## GePH₆F, ultrathin sheet
HSE06@PBE results
remark: doubtful
ionisation energy: 8.40 eV